Simulation summary

r2SCAN gives SnMg3P2Se2 (Pmc2_1, No. 26) a heat of formation of -0.9 eV atom⁻¹.

r2SCAN predicts that Ga4Lu (I4/mmm, No. 139) has a V/N of 19 Å³ per atom.